Simulation summary

DFT-HSE06 gives In3Al3P5Sb (P3m1) a computed smallest direct gap of 0.293 eV.
DFT-r2SCAN predicts that MgFeO2 (P4/mmm) (remark: doubtful: the run may have ended in a false, metastable or unconverged electronic or spin state) has a heat of formation of -2.0 eV/atom.
MACE-MPA-0+D3(BJ) (machine-learned potential) predicts that Bi2Se2IBr (Pm) (uniaxially strained by +2.4% along [001], zero transverse strain) has a strain-induced change in total energy of 2.645 meV/atom and a uniaxial normal stress (compression negative) of 1.030 GPa.
DFT-HSE06 gives Zn4Ag3 (I4/mmm) a heat of formation of 0.0 eV/atom.